DFT results

At the r²SCAN+rVV10 level, the reaction Ru(tmm)(CO)3 → C7H5O3Ru* + H* (by C-H scission; Ru(tmm)(CO)3 = tricarbonyl(trimethylenemethane)ruthenium) at a full inhibitor layer of FC6H4NH2 (bound by FC6H4NH2 → C6H5NF* + ½ H2; 2.5 per nm²) on pristine Ru(0001) (1.57 nm² cell) shows a q_Bader of the reacting Ru atom at the transition state of 0.11 e, a q_Bader of the reacting C atom at the transition state of -0.43 e and a q_Bader of the reacting H atom at the transition state of -0.03 e.